Simulation summary

NbV₂C (niobium vanadium carbide) (No. 63) | r2SCAN | calculated VBM–CBM gap: 0.0 eV
Fe₃AlSi₂ (iron aluminum silicide) (No. 123), (102) facet, ISPIN = 1 | PBEsol | surface energy σ: 2.8 J m⁻²
Cs₃AgTe₂ (cesium silver telluride) (No. 167) | DD-r2SCANH with spin-orbit coupling | E_g^dir − E_g (DD-r2SCANH): 0.00 eV
InAsS₄ (No. 82), point defect Clᵢ | r2SCAN, against HSE06's band edges (remark: relaxed again to a volume 9% larger than its try's) | donor level below the CBM: 1.53 eV | acceptor ionisation energy (E_A − E_V): 1.51 eV | depth of the defect's deepest level from the nearer band edge: 1.51 eV
BiAsSe₃ (No. 160) | r2SCAN+rVV10 | crystal density: 6.66 g/cm³ | formation energy ΔE_cp relative to the most competing phases: 53 meV per atom | cohesive energy (E_coh): 2.98 eV atom⁻¹
La₃ZnN (lanthanum zinc nitride) (No. 221) | r2SCAN | bulk modulus B_0: 65 GPa
double perovskite barium indium tantalate | the study of doping limits (r2SCAN, against HSE06's band edges) | n-type Fermi-level limit below E_C: 1.80 eV | p-type Fermi-level pinning energy above the valence-band maximum: 1.15 eV
Cu₄Al₄(TeO₄)(SO₄)₇ (No. 8) | r2SCANh | calculated VBM–CBM gap: 2.0 eV
Ba₃TiS₅ (barium titanium sulfide) (No. 140) | r2SCAN | crystal density: 4.10 g/cm³ | formation energy ΔE_cp relative to the most competing phases: -5 meV per atom | cohesive energy (E_coh): 5.03 eV atom⁻¹
ordered Mg₁.₅Zn₀.₅Ag₃ (No. 99) | r2SCAN | shear modulus G: 27 GPa | Young's modulus: 72 GPa
ordered Hg₀.₂₅Cd₀.₇₅S (No. 215), point defect Agᵢ | the study of a defect (r2SCAN+rVV10, against HSE06's band edges) | defect formation energy at mid-gap under the most favorable growth conditions: 0.58 eV | ΔE_f of the interstitial (E_F at mid-gap, μ of the pure element): 0.58 eV
Pd₅AgTe (palladium silver telluride) (No. 123) | r2SCAN | cell volume per atom: 17 Å³/atom
Ga2SiSe (I-42d), (110) surface | the study of adsorption in HSE06+D4 (starting from r2SCAN's structures) | ΔE_ads(CO) at the HSE06-D4 level: -0.42 eV
intermetallic MgPtAl₂ (No. 63) | r2SCAN | crystal density: 6.63 g/cm³ | formation energy ΔE_cp relative to the most competing phases: -8 meV per atom | cohesive energy (E_coh): 4.42 eV atom⁻¹ | D(E_F): 0.32 per eV per atom
K3La(PO4)2 (P21/m) | r2SCAN | equilibrium crystal shape (ECS) elongation: 1.08 | Wulff shape flatness: 1.61 | largest {hkl} Wulff area fraction: 40 % | Wulff-averaged surface energy: 0.52 J m⁻² | energy of formation of a 5 nm nanocrystal: -2.758 eV atom⁻¹ | equilibrium crystal shape (ECS) sphericity Ψ: 0.835
Ge₂Sb₂Se₅ (No. 164) | r2SCAN | high-frequency dielectric constant ε_∞ (r2SCAN): 28.04